When a (100)-oriented surface of monoclinic ZnBaP [C2/m, #12] (11.4 Å thick film) is calculated with PBEsol, the surface energy σ is 0.71 J/m².
We ran r2SCAN on Pb substituting for Sc in a sheet of Sc2Se3 (1 in 14) and found that its total spin moment per cell is 1 μB and its largest single-site spin moment (m_max) is 0.152 μB.
We ran PBEsol on trigonal TlCaSbCl6 [P312, #149] (remark: without LO-TO splitting) and found that its top zone-centre optical mode is 243 1/cm.
We ran HSE06 on orthorhombic SnNbS3Se [Ima2, #46] and found that its theoretical Eg is 0.00 eV.